Simulation summary

A Sb_{Ir} center (next to 3 Ir and 7 Si) in Ir4 Si5 in P2₁/m (1 in 16) was studied in hybrid DFT (HSE06), where its density of states within about 0.4 eV of the Fermi level equals 0.148 states/eV per atom. N5 Nb4 V1 in P-6m2 was studied in DFT-PBEsol, where its density of states within about 0.4 eV of the Fermi level equals 0.183 states/eV per atom. Within optB88-vdW, Pt1 Se1 Te1 in P3m1 is found to have a density of states within about 0.4 eV of the Fermi level of 0.351 states/eV per atom. Within DFT (r2SCAN), Fe1 O9 Sn2 Sr3 in P-3m1 is found to have a density of states within about 0.4 eV of the Fermi level of 0.092 states/eV per atom, a spin polarisation near the Fermi level of 99.17 % and a largest spin moment on one atom of 3.416 μB. An As_{Sn} center (10-fold site) in Au3 In3 Pd1 Sn2 in P3m1 (1 in 8) was studied in r²SCAN+SOC, where its density of states within about 0.4 eV of the Fermi level equals 0.352 states/eV per atom. Within r²SCAN+rVV10, a Pb_{Cu} center (6-fold site) in Ca1 Cu4 P2 in R-3m (1 in 16) is found to have a density of states within about 0.4 eV of the Fermi level of 0.173 states/eV per atom. YFe2Ge2 in I4/mmm was studied in HISS (remark: doubtful: the cells may be in different spin or electronic states, so their differences needn't come from the stated change), where its density of states within about 0.4 eV of the Fermi level equals 0.314 states/eV per atom, its spin polarisation near the Fermi level equals -0.06 % and its largest spin moment on one atom equals 1.497 μB. An Ag_{Au} center in Au2 Pt7 Sr3 in C2/m (1 in 6) was studied in DFT (r2SCAN), where its density of states within about 0.4 eV of the Fermi level equals 0.485 states/eV per atom. Within DFT-PBEsol, Bi4 Pt2 Rh1 in C2/m is found to have a density of states within about 0.4 eV of the Fermi level of 0.495 states/eV per atom. A Sn_{Hf} center in Hf1 N2 Sc1 in P4/mmm (1 in 8) was studied in r²SCAN+SOC, where its density of states within about 0.4 eV of the Fermi level equals 0.247 states/eV per atom. Al1 Mo2 W1 in P4/mmm was studied in DFT (r2SCAN), where its density of states within about 0.4 eV of the Fermi level equals 0.840 states/eV per atom, its shear modulus (Hill average) equals 87.69 GPa, its Young's modulus (Hill average) equals 233.7 GPa, its elastic constant C11 equals 316.5 GPa, its elastic constant C12 equals 191.4 GPa and its elastic constant C13 equals 183.4 GPa. Within hybrid DFT (HSE06), Ga substituting for Si (site 3 of 3) in Sr2MnPt3Si4 in P-4m2 (6.25% Ga) is found to have a density of states within about 0.4 eV of the Fermi level of 0.360 states/eV per atom, a spin polarisation near the Fermi level of 5.03 %, a net spin moment of the cell of 15.32 μB and a largest spin moment on one atom of 4.160 μB. Within optB88-vdW, Ba1 Ca1 Mg1 Zn1 in F-43m is found to have a density of states within about 0.4 eV of the Fermi level of 0.826 states/eV per atom. Within optB88-vdW, a Pd_{Al} center (site 3 of 3) in Al5 Mo1 in P6₃22 (1 in 40) is found to have a density of states within about 0.4 eV of the Fermi level of 0.257 states/eV per atom. As1 Ni2 in Fm-3m was studied in r²SCAN+rVV10, where its density of states within about 0.4 eV of the Fermi level equals 0.786 states/eV per atom. Within HSE12s, a Ti_{W} center in Cu2 Pd3 W1 in P4/mmm (1 in 4) is found to have a density of states within about 0.4 eV of the Fermi level of 0.427 states/eV per atom. Co3 Ni1 S6 Se2 in C2/m was studied in hybrid DFT (HSE06), where its density of states within about 0.4 eV of the Fermi level equals 0.339 states/eV per atom. An Al_{Ni} center in Mg1 Ni2 P2 in I4/mmm (1 in 10) was studied in DFT (r2SCAN), where its density of states within about 0.4 eV of the Fermi level equals 0.313 states/eV per atom. A neutral C interstitial in SrAu2Ga2 in P4/nmm (30-atom cell) was studied in DFT-PBEsol, where its density of states within about 0.4 eV of the Fermi level equals 0.392 states/eV per atom. A Cl_{Se} center (next to 1 Ir and 2 Sn) in Ir1 Se4 Sn1 in C2/m (1 in 24) was studied in rVV10, where its density of states within about 0.4 eV of the Fermi level equals 0.583 states/eV per atom. Within DFT-PBEsol, In substituting for Al (site 2 of 2) in NbPt12Al3 in P4/mmm (1 in 6) is found to have a density of states within about 0.4 eV of the Fermi level of 0.459 states/eV per atom. Within DFT (LDA), a neutral Ge vacancy (site 3 of 3) in Ba2MgAl3Ge4 in P-4m2 (30-atom cell) is found to have a density of states within about 0.4 eV of the Fermi level of 0.346 states/eV per atom. Within r²SCAN+SOC, an Ag_{Ti} center in perovskite LaTiO₃ in Pnma (1 in 8) is found to have a density of states within about 0.4 eV of the Fermi level of 0.388 states/eV per atom. A neutral Ge-on-Sn antisite in AgSn2GeAs4 in I-42m (32-atom cell) was studied in hybrid DFT (HSE06), where its density of states within about 0.4 eV of the Fermi level equals 0.273 states/eV per atom. Within optB88-vdW, a Ti_{Ag}× center in Ag2 Ti3 in I4/mmm (25-atom cell) is found to have a density of states within about 0.4 eV of the Fermi level of 1.220 states/eV per atom. Within DFT (r2SCAN), Al1 Zn4 in C2/m is found to have a density of states within about 0.4 eV of the Fermi level of 0.285 states/eV per atom, a shear modulus (Hill average) of 14.76 GPa, a Young's modulus (Hill average) of 41.90 GPa, a Poisson's ratio (Hill average) of 0.419, a longitudinal speed of sound in a polycrystal of 4.039 km/s and a transverse speed of sound in a polycrystal of 1.505 km/s. Ba3 Si6 Sr1 in Amm2 was studied in GAM, where its density of states within about 0.4 eV of the Fermi level equals 0.506 states/eV per atom. S3 Ti1 V1 in P2₁/m was studied in DFT (LDA), where its density of states within about 0.4 eV of the Fermi level equals 0.663 states/eV per atom. A Pd_{Ir} center in Ir1 Sn2 in Fm-3m (1 in 8) was studied in optB88-vdW, where its density of states within about 0.4 eV of the Fermi level equals 0.419 states/eV per atom. Within hybrid DFT (HSE06), a Na_{Nb} center in cubic perovskite BaNbO₃ in Pm-3m (1 in 8) (remark: doubtful) is found to have a density of states within about 0.4 eV of the Fermi level of 0.126 states/eV per atom. Within hybrid DFT (HSE06), La1 P1 Pd1 in P6₃/mmc (remark: doubtful) is found to have a density of states within about 0.4 eV of the Fermi level of 0.208 states/eV per atom. Within HSEsol, a V_{C}× center in C1 La1 Sc1 in Pmmn (36-atom cell) (remark: doubtful: the average over energy may be far from the value at the Fermi level itself, and can even change the other way) is found to have a density of states within about 0.4 eV of the Fermi level of 0.627 states/eV per atom.